Simulation summary

Compound & Space group & Case & Method & Remark & Result \\
\hline
carbon solute at the Σ3[1-10](111) symmetrical tilt grain boundary in body-centered cubic molybdenum & - & one impurity atom per 0.69 nm² & DFT (r2SCAN) & this method missed its lab check & solute trapping energy at the most stable trap site relative to an interstitial site in bulk Mo, negative if trapped -2.44 eV \\
a-InGaZnO4 & - & In atom (neighbours O at 2.05, 2.09, 2.36 and 2.43 Å; H at 1.69 Å; nearest metal Ga at 3.12 Å; 1.69 Å from the defect) at an O vacancy holding two H (charge 0; as two H on metals; the missing O was bonded to 2 In and 1 Ga; nearest metals In at 2.0 Å, Ga at 2.0 Å, In at 2.9 Å, Ga at 3.6 Å and Ga at 3.9 Å) & HSE06 on r2SCAN geometries & such values missed their lab check, which had only other elements; a learned potential made the glass; includes a lasting rearrangement of the glass & ¹¹⁵In NQCC (C_Q) -597 MHz; electric field gradient asymmetry parameter 0.53 \\
gas-phase ion-pair formation e⁻ + SnCl2(OMe) → SnCl(OMe)⁺ + Cl⁻ + e⁻ & - & - & CCSD(T)//ωB97X-D3(BJ) & not checked against measurements & thermodynamic threshold energy at 0 K 7.68 eV \\
reaction Ir(CH2CHCHCH2)Cp(g) + 1/2 H2(g) → Ir(s) + CpH(g) + CH2CHCHCH2(g) & - & - & RPBE//rev-vdW-DF2 & this method missed its lab check, putting depositions too far uphill & electronic contribution to the reaction energy -0.65 eV; Gibbs free energy of reaction at 200 °C and 1 bar partial pressure of each gas -1.20 eV; Gibbs free energy of reaction at 300 °C and 1 bar partial pressure of each gas -1.32 eV; Gibbs free energy of reaction at 400 °C and 1 bar partial pressure of each gas -1.44 eV \\
CFCOH* → CFCO* + H* on Ru(0001) & - & - & RPBE//rev-vdW-DF2 & not checked against measurements & energy of reaction with all species adsorbed separately -0.11 eV \\
calcium- and hafnium-codoped wurtzite GaN, with 16.7% and 16.7% of cation sites occupied, respectively & - & unstressed, disorder represented by a single Ga32Ca8Hf8N48 quasirandom cell & hybrid DFT (HSE06) & this method missed its lab check & calculated Eg (counting any defect levels) 2.44 eV \\
the aqueous equilibrium [Pd(H2O)4]²⁺ + C3H3N2⁻ ⇌ [Pd(C3H4N2)(OH)(H2O)2]⁺ + H2O & - & ligand, in any protonation state: pyrazole & ωB97M-V/SMD//B3LYP-D4 with no outer waters & this method missed its lab check; the method's mean absolute error on like measurements is 8.1 log units & binding constant expressed as log10 K at 25 °C 30.5; standard reaction free energy ΔG° at 25 °C -174.1 kJ/mol \\
bare wurtzite ZnO(10-10) & - & ordered monolayer of the phosphonic acid C18H39O3P (R-PO(OH)2 → RPO3H* + H*, R = octadecyl, H* on a surface anion), packing density 2.98 molecules/nm², 1 per supercell & BEEF-vdW on rev-vdW-DF2 geometries & this kind of calculation missed its lab check; such changes were mostly too negative & ΔWF upon coating (vacuum-level offset, band bending not included) -0.45 eV \\
α-cristobalite SiO2(101) with 4.9 single Si-OH groups per nm² & - & reaction O-GaMe2* + O3 → O-GaMe(CH2-OOOH)* (oxidant's insertion; following O-H* + GaMe3 → O-GaMe2* + CH4; the grafted Ga is bonded to one O and one OH of the surface), surface supercell of 1.63 nm² & transition-state theory on RPBE//r2SCAN+rVV10 & not checked against measurements; one determinant describes ozone poorly & lg(r/s⁻¹) per free surface site, gas → TS, 1 Torr, 100 °C -10.4; lg(r/s⁻¹) per free surface site, gas → TS, 1 Torr, 200 °C -7.8; lg(r/s⁻¹) per free surface site, gas → TS, 1 Torr, 300 °C -6.1; lg(r/s⁻¹) per free surface site, gas → TS, 1 Torr, 400 °C -4.8 \\
amorphous In-Ga-Zn oxide (In:Ga:Zn = 4:1:1) & - & Ga atom (bonded to 4 O; 3.91 Å from the defect) at an O vacancy holding one H (charge -1; as H on metal; the missing O was bonded to 3 In and 1 Ga; nearest metals In at 1.6 Å, In at 1.7 Å, In at 2.5 Å, In at 3.3 Å and In at 3.4 Å) & HSE06 on r2SCAN geometries & such values missed their lab check; a learned potential made the glass; it may ionize in a larger cell; metals trap two of the electrons, and in HSE06 such forms are almost never as stable as charge +1 & ⁷¹Ga C_Q -12.7 MHz \\
(0001) face of beta-Si3N4 with a mixed termination of 6.0 Cl and 6.0 NH per square nanometre & - & Mo(CO)6 adsorbed, supercell area of 1.50 nm² & r2SCAN+rVV10 & - & supercell dipole moment change due to adsorption, positive when the positive end points to the vacuum -0.02 e Å; adsorption-energy ZPE correction 0.01 eV; ΔS_ads^harm at 250 °C, 1 bar -166 J/(mol K) \\
calcium- and silicon-codoped wurtzite AlN, with 8.33% and 8.33% of cation sites occupied, respectively & - & (0001) growth plane, -2% biaxial strain, disorder represented by a single quasi-random Al40Ca4Si4N48 supercell & r2SCAN+rVV10 & this method missed its lab check & k_t² 3.8 % \\
an O vacancy in amorphous In-Zn oxide (In:Zn = 1:1) & - & 162-atom sample no. 6 & r2SCAN + transition-state theory & a learned potential made the glass; not checked against measurements & log10 diffusion coefficient (cm²/s) of the defect with charge +2 at T = 100 °C -18.8; log10 diffusion coefficient (cm²/s) of the defect with charge +2 at T = 200 °C -15.4; log10 diffusion coefficient (cm²/s) of the defect with charge +2 at T = 300 °C -13.2; log10 diffusion coefficient (cm²/s) of the defect with charge +2 at T = 400 °C -11.6 \\
an isolated pair of neutral Au and Pb atoms & - & lowest electronic state found, head-on collision, by centre-of-mass energy & scalar-relativistic r2SCAN & not checked against measurements & apsis of the collision at 300 eV 1.066 Å; apsis of the collision at 1000 eV 0.808 Å; apsis of the collision at 3000 eV 0.605 Å \\
5-layer stack of WS2 in AbA BcB CaC AbA BaB stacking & - & site order: bottom to top, uppercase = anion & DFT (LDA) & not checked against measurements & in-plane lattice constant held at the single-layer value 3.131 Å; potential step (top vacuum minus bottom vacuum) -237.6 mV; out-of-plane 2D polarization (positive upward) -2.104 pC/m \\
reaction Rh(cod)(Cp)* → Rh(cyclo[CH2CH2CHCHCH2CHCHCH])(Cp)* + H* on Rh(111) precovered with 7.6 O per nm² & - & 1.57 nm² cell, cod: 1,5-cyclooctadiene & harmonic transition-state theory on rev-vdW-DF2 & this method missed its lab check on clean surfaces' barriers; the layer rearranges into a higher form than its reference, and a lower one may exist; the search may have missed a lower arrangement of the layer; any barrier to entering the layer is left out; may be too fast, as any rise to the separated fragments isn't counted & log10 of the reactive sticking probability at 300 °C, assuming no blocking by the layer 0.0 \\
free-standing (-111) slab of monoclinic (P21/c) ZrO2 with 3 cation layers & - & surface loading of 4 H2O for every 44 Å² of each face & r2SCAN+rVV10 & not checked against measurements; some molecules are loosely bound and turn easily; sensitive to the arrangement of H & magnitude of the vacuum potential step across the slab 0.92 eV; ionisation potential shift relative to the clean slab (measured from the bulk valence band maximum, averaged over the two faces) -1.05 eV \\
amorphous 4:2:3 indium-gallium-zinc oxide & - & Zn atom (bonded to 4 O; to 5 O without the defect; 3.41 Å from the defect) at an O vacancy (charge +2; the missing O was bonded to 2 In and 1 Zn; nearest metals Zn at 2.0 Å, In at 2.4 Å, In at 2.6 Å, In at 3.1 Å and Zn at 3.1 Å) & DFT (r2SCAN) & such values missed their lab check; a learned potential made the glass & ⁶⁷Zn C_Q 19.0 MHz; electric field gradient asymmetry parameter 0.80 \\
In-doped wurtzite GaN with In on 4.17% of cation sites & - & unstressed, disorder represented by a single Ga46In2N48 quasirandom cell & r2SCAN+rVV10 & this method missed its lab check & high-frequency relative permittivity ε∞ perpendicular to c 5.46; high-frequency dielectric constant parallel to the c axis 5.63 \\
zinc-blende InP & F-43m, No. 216 & Gd_In, chemical potentials referenced to the elemental phases & hybrid DFT (HSE06) & the guest's 4f shell is frozen; not checked against measurements & energy of defect formation with the Fermi level at the gap centre -1.24 eV; defect charge state q (EF at midgap) 0.00 e; formation energy at the VBM for charge state 0 -1.24 eV \\
H_i in a-In-Ga-Zn-O (In:Ga:Zn = 2:2:1) & - & structure 1, 168 atoms per cell, EF = EC, μ = ½E(H2) & DD-PBE0 & a learned potential made the glass; the activation energy is too high, to judge by measurements & E_f + Em (lowest formation energy, long-range migration barrier), q = +1 0.69 eV \\
AlN(0001) with adsorbed H & - & reaction GaCH3(g) → GaCH3* (adsorption of a growth species), θ(H) = 3/4, in-plane cell area 1.00 nm² & ωB97M-V//r2SCAN+rVV10 & not checked against measurements & adsorption energy (negative values indicate binding) -2.64 eV \\
Σ9 [1-10] (11 11 -1)/(-1-11) ATGB in fcc Al & - & - & RPBE & not checked against measurements & work of separation of the interface 1.19 J m⁻² \\
acac adsorbed on Al/Ni-terminated NiAl(110) & - & acac: acetylacetonate & optB88-vdW//rev-vdW-DF2 & the same calculation in rev-vdW-DF2 missed its lab check & formation energy E_f with respect to gaseous CH4, H2O and H2 3.70 eV \\
surface reaction CH3O* → CH3* + O* on the Si-terminated IrSi(011) surface (axes b < a < c) & - & - & RPBE//rev-vdW-DF2 & not checked against measurements & energy of reaction with all species adsorbed separately 0.18 eV \\
Si–O bond-breaking reaction of the SiO2 model cluster Si(OH)3-OSiH3 with AcOH in water & - & 3 additional explicit water molecules, 1 M etchant, associative mechanism & r2SCAN-D4/SMD//B3LYP-D4 & this method missed its lab check & free energy of the pre-reaction complex with respect to the isolated reactants at 25 °C 9.9 kJ/mol; Gibbs free energy of the first transition state (Si-O bond formation) relative to the separated reactants at 25 °C 67.1 kJ/mol; ΔG(INT) vs. separated reactants (adduct, 25 °C) 61.5 kJ/mol; Gibbs energy ΔG of the post-reactive complex relative to the reactants at infinite separation (25 °C) 45.3 kJ/mol \\
amorphous HfO2 with 6.7 OH per nm² & - & reaction O-H* + HfCl4 → O-HfCl3* + HCl at a full inhibitor layer of 3-hexyne (bound by hexyne + H* → C6H11*; 2.5 per nm²), 1.19 nm² cell & r2SCAN+rVV10 & includes a rearrangement of the surface; one patch of a glass that a learned potential made & dTS(H–Cl), reacting atoms 1.29 Å; dTS(Hf–O), reacting atoms 1.96 Å; rTS(O–H), shortest of 3 reacting contacts 0.98 Å; longest reacting O–H bond distance in the transition-state structure, of 3 4.20 Å; dTS(Hf–Cl), reacting atoms 3.01 Å \\
In-doped wurtzite GaN with In on 41.7% of cation sites & - & single-domain, fully relaxed Ga28In20N48 supercell, one special quasi-random structure & hybrid DFT (HSE06) & the same calculation in r2SCAN+rVV10 missed its lab check & piezoelectric coefficient d33 4.3 pm/V; piezoelectric coefficient d31 -2.2 pm/V; piezoelectric coefficient d15 -4.5 pm/V; d33,f piezo coefficient of a clamped thin film (c-axis direction) 3.00 pm/V \\
intermediate in the aqueous cleavage of the Si-Ge bond of SiH2(OH)-Ge(GeH3)3 (a cluster model of SiGe) by water & - & 3 further explicit waters, in pure water, direct path with no adduct; at this point: with the bond broken and a new group on the center & ωB97M-V/SMD//B3LYP-D4 & - & intrinsic atomic orbital (IAO) charge on the Si center 1.38 e; partial charge on the leaving germanium from intrinsic atomic orbital analysis -0.41 e \\
polar orthorhombic (Pca21) Hf0.5Zr0.5O2 with Gd on 12.5% of the cation sites and compensating vacancies on 3.12% of the O sites & - & (001) film at 0% biaxial strain, one quasi-random Hf14Zr14Gd4O62 cell, single domain, axis 1 the long one and 3 along the polarization as counted from fluorite & DFT (LDA) & not checked against measurements & elastic modulus C11 357 GPa; elastic modulus C22 385 GPa; elastic modulus C33 386 GPa; elastic modulus C23 141 GPa; elastic modulus C13 135 GPa; elastic modulus C12 158 GPa \\
gas-phase ion-pair formation e⁻ + Ru(CNMe) → Ru⁺ + CNMe⁻ (as loosely held pieces) + e⁻ & - & CNMe: methyl isocyanide & ωB97M-V//ωB97X-D3(BJ) & not checked against measurements; an atom's spin-orbit lowering may be too small & thermodynamic threshold energy at 0 K 8.85 eV \\
a free-standing (011) film of 8 cation layers cut from polar orthorhombic (Pca21) Hf0.5Zr0.5O2 & - & polar axis c, Hf and Zr in alternate planes, with 1 × (O replaced by NH) on each face per 37 Å² cell, faces named by its polarization as cut & r2SCAN on r2SCAN+rVV10 geometries & not checked against measurements; the film left that phase as it relaxed, and what it became depends on the search; sensitive to the arrangement of H & vacuum level offset ΔE_vac (positive polar face minus negative polar face) -0.03 eV \\